Rb2VCl3F in No. 71, uniaxial strain ∥ [001]: +1.6%; mBEEF (remark: not the ground state); magnetic moment per atom 0.43 μ_B/atom
ZrMn2S6 (zirconium manganese sulfide) in No. 164; LDA; magnetic moment per atom 0.65 μ_B/atom
MgFeF6 (magnesium iron fluoride) in No. 148; PBEsol (remark: doubtful: two programs disagree under PBEsol); magnetic moment per atom 0.50 μ_B/atom
Cu2SiO4 in No. 122; PBEsol; magnetic moment per atom 0.18 μ_B/atom
Au2RuBr6 (gold ruthenium bromide) in No. 148, lattice parameters set to Ag2RuBr6 values; optB88-vdW; magnetic moment per atom 0.09 μ_B/atom
intermetallic CrAu5 in No. 65, lattice parameters set to WAu5 values; PBEsol; magnetic moment per atom 0.68 μ_B/atom
titanium arsenide (TiAs) in No. 187; LAK; magnetic moment per atom 0.46 μ_B/atom
intermetallic MnAl2 in No. 191; LDA (remark: not the ground state); magnetic moment per atom 0.83 μ_B/atom